{"compound": "Ba2Cu2IrO6", "space_group": "C2/m", "method": "r2SCAN+U", "iridium electric field gradient (V_zz) [×10²¹ V/m²]": -4.66, "electric field gradient asymmetry η at the iridium nucleus": 0.70, "Ir NQCC (absolute value) [MHz]": 92.0, "highest-frequency Ir NQR line [MHz]": 49.6}